Calculated properties

At the r2SCAN level, orthorhombic La₂Pd₄Ga₃ in No. 64 shows a plasma frequency of 2.50 eV, a rms Fermi velocity of 2.54 ×10⁵ m/s, a resistivity times mean free path of 23.1 ×10⁻¹⁶ Ω m², a lowest plasma frequency of 2.35 eV, a highest plasma frequency of 2.61 eV and a resistivity times mean free path along best axis of 20.7 ×10⁻¹⁶ Ω m².